Calculated properties

Q: What does rev-vdW-DF2 give for Ni(CH2CHCH2)2 adsorbed on Ni/Si-terminated NiSi(111) precovered with 2.6 N(CH3)2 per nm² (1.16 nm² cell) (remark: this method missed its lab check on clean surfaces; the layer rearranges into a higher form than its reference, and a lower one may exist)?
A: The adsorption energy E_ads (negative = bound) is -1.61 eV.